We ran r²SCAN on Cd₃Hg₃Be₅ZnS₁₂ [P31m, #157] (-3% isotropic strain within the (0001) plane) and found that its perpendicular strain ε_⊥ along the (0001) normal is 1.732 %.

We ran GGA-PBEsol on nickel monoboride [P6₃/mmc, #194] (+2% isotropic strain within the (0001) plane) and found that its perpendicular strain ε_⊥ along the (0001) normal is -2.208 %.

We ran GGA-PBEsol on niobium phosphide [P6̄m2, #187] (+0.75% isotropic strain within the (0001) plane) and found that its perpendicular strain ε_⊥ along the (0001) normal is -0.556 %.

We ran r2SCAN+D3(BJ) on Ga₂TeSe [R3m, #160] (-2.4% isotropic strain within the (0001) plane) and found that its perpendicular strain ε_⊥ along the (0001) normal is 1.597 %.

We ran rVV10 on MnSbS₃ [R3̄, #148] (-1.6% isotropic strain within the (0001) plane) and found that its perpendicular strain ε_⊥ along the (0001) normal is 1.411 %.

We ran GGA-PBEsol on CoCu [P6₃/mmc, #194] (+0.5% isotropic strain within the (0001) plane) and found that its perpendicular strain ε_⊥ along the (0001) normal is -0.310 %.

We ran PBE+D3(BJ) on InGa3Se4 [P3m1] (-1% biaxial strain in the (0001) plane) and found that its perpendicular strain ε_⊥ along the (0001) normal is 0.643 %.

When ZrVS₄ [P3̄m1, #164] (+0.5% isotropic strain within the (0001) plane) is calculated with PBE+D3(BJ), the perpendicular strain ε_⊥ along the (0001) normal is -0.191 %.

When Ta₂Mo₄CN₅ [P3m1, #156] (-2% isotropic strain within the (0001) plane) is calculated with GGA-PBE, the perpendicular strain ε_⊥ along the (0001) normal is 1.064 %.

When MnCo3PbGa3 [R3] (+1% biaxial strain in the (0001) plane) is calculated with GGA-PBEsol, the perpendicular strain ε_⊥ along the (0001) normal is -1.212 %.

When FePt₂Ni₄ [R3̄m, #166] (-0.8% isotropic strain within the (0001) plane) is calculated with GGA-PBE, the perpendicular strain ε_⊥ along the (0001) normal is 0.565 %.

When 2H-tungsten diselenide (-2.25% isotropic strain within the (0001) plane) is calculated with PBE+D3(BJ), the perpendicular strain ε_⊥ along the (0001) normal is 0.903 %.

We ran GGA-PBEsol on ZrSiC2 [P3m1] (-1% biaxial strain in the (0001) plane) and found that its perpendicular strain ε_⊥ along the (0001) normal is 0.626 %.

We ran GGA-PBEsol on IrCo2 [P-3m1] (+0.8% biaxial strain in the (0001) plane) and found that its perpendicular strain ε_⊥ along the (0001) normal is -0.557 %.

When Sn₂Sb₂Te₅ [R3m, #160] (+2% isotropic strain within the (0001) plane) is calculated with r2SCAN+rVV10, the perpendicular strain ε_⊥ along the (0001) normal is -2.154 %.

We ran GGA-PBEsol on Al2InGa3Sb6 [P31m] (-2.4% biaxial strain in the (0001) plane) and found that its perpendicular strain ε_⊥ along the (0001) normal is 1.101 %.

When Ti2Ni2AlSb [R3m] (+0.8% biaxial strain in the (0001) plane) is calculated with GGA-PBEsol, the perpendicular strain ε_⊥ along the (0001) normal is -0.548 %.

When Ge₅SiN₈ [R3̄m, #166] (+3% isotropic strain within the (0001) plane) is calculated with GGA-PBEsol, the perpendicular strain ε_⊥ along the (0001) normal is -0.826 %.

We ran r²SCAN on WMo₂ [P3̄m1, #164] (+1% isotropic strain within the (0001) plane) and found that its perpendicular strain ε_⊥ along the (0001) normal is -0.831 %.

When SnSi5C6 [P3m1] (-2.4% biaxial strain in the (0001) plane) is calculated with GGA-PBE, the perpendicular strain ε_⊥ along the (0001) normal is 0.552 %.

We ran GGA-PBE on Co₃Ag₂Cu [P3m1, #156] (-0.8% isotropic strain within the (0001) plane) and found that its perpendicular strain ε_⊥ along the (0001) normal is 0.619 %.

When Hf₂TiS₃Se₃ [P3m1, #156] (+2.4% isotropic strain within the (0001) plane) is calculated with PBE+D3(BJ), the perpendicular strain ε_⊥ along the (0001) normal is -1.048 %.

When CdZnTe2 [P3m1] (+0.8% biaxial strain in the (0001) plane) is calculated with GGA-PBEsol, the perpendicular strain ε_⊥ along the (0001) normal is -0.499 %.

We ran GGA-PBE on hexagonal BaVSe₃ (+1% isotropic strain within the (0001) plane) and found that its perpendicular strain ε_⊥ along the (0001) normal is -0.561 %.